crystal; symmetry; theory; volume [Å³/atom]
ordered Sb2Te1.5Se1.5; Cm, No. 8; r²SCAN+rVV10; 30
YZrNi8B2; P6/mmm, No. 191; r2SCAN; 12
Y4Sb3Se; Cmmm; r2SCAN; 28
Ca3Ag2Zn2P4; P-3m1; r2SCAN; 20